Calculated properties

SiGe covered by a-HfO2 was studied in r²SCAN with hybrid band edges (remark: a learned potential made the glass; this method failed its lab check), where its electron barrier equals 1.973 eV and its hole barrier equals 3.378 eV.